Simulation summary

Q: What does GGA-PBEsol give for a lithium-for-zinc substitution (site 1 of 5) in monoclinic magnesium zinc oxide MgZn5O6 (Cm, No. 8) (sublattice concentration 1/15)?
A: The lattice parameter along the a axis is 11.78 angstrom, the lattice parameter b is 3.233 angstrom, the cell length c is 7.645 angstrom, the mean distance between the dopant and its 4 nearest neighbours is 1.980 angstrom and the per-atom volume change ΔV/V0 is -0.943 %.